r2SCAN+rVV10 gives RbAuBr$_4$ [P2$_1$/c, no. 14] an elastic constant C$_{11}$ of 24.1 GPa, an elastic constant C$_{12}$ of 11.4 GPa, an elastic constant C$_{13}$ of 11.2 GPa, an elastic constant C$_{22}$ of 19.5 GPa, an elastic constant C$_{23}$ of 10.5 GPa and an elastic constant C$_{33}$ of 20.5 GPa.
r2SCAN+rVV10 gives C12H8Cl2CoN4S2 [P-1] an elastic constant C$_{11}$ of 22.4 GPa, an elastic constant C$_{12}$ of 13.2 GPa, an elastic constant C$_{13}$ of 7.7 GPa, an elastic constant C$_{22}$ of 30.9 GPa, an elastic constant C$_{23}$ of 8.5 GPa and an elastic constant C$_{33}$ of 25.4 GPa.